Calculated properties

Al1 Ga2 In3 Sb6 (No. 156), ordering with P3m1 symmetry, 12% of pairs unlike; DFT (PBEsol); energy relative to the P3m1 order with 0% unlike pairs 0.528 meV/atom
S1 Se2 Te1 W2 (No. 156), ordering with P3m1 symmetry, 10% of pairs unlike; PET-MAD-S 1.6+D3(BJ) (machine-learned potential); energy relative to the P3m1 order with 0% unlike pairs 2.017 meV/atom
In4 S1 Se2 Te1 (No. 156), ordering with P3m1 symmetry, 12% of pairs unlike; DFT-LDA (remark: doubtful: it includes the strain energy of another functional's geometry); energy relative to the P3m1 order with 0% unlike pairs -0.398 meV/atom
ordered GaTe0.5Se0.5 (No. 156), ordering with P3m1 symmetry, 17% of pairs unlike; PBE+D3(BJ); energy relative to the P3m1 order with 0% unlike pairs -0.227 meV/atom